Computed values

Compound  Symmetry  Method  net magnetic moment μ [μB/atom]
Cr3Si11O16Se9  R-3m, no. 166  r²SCAN+rVV10  0.00
K2ThO3  C2/m  r2SCAN  0.00